Simulation summary

DFT (r2SCAN) predicts that LaYS₃ (Pnma, orthorhombic) has an a-axis hole mass mh,a of 0.87 m_0, an effective hole mass parallel to b of 1.1 m_0 and an effective mass of holes in the c direction of 1.4 m_0.

DFT (r2SCAN) gives Zr₄Cu₃Ga (Pmm2, orthorhombic) a DOS at the Fermi level of 0.89 per eV per atom.